Computed values

Crystal; Method; Result
Ru(0001) on top of ZrO2(210) (polar orthorhombic hafnia type); r²SCAN+rVV10; interfacial separation 1.80 angstrom
Zr(10-10) [P63/mmc] on HfO2(100) [Pca21]; r²SCAN+rVV10; "shortest nearest-neighbor distance across the interface 2.06 angstrom; interfacial dipole energy -0.44 eV"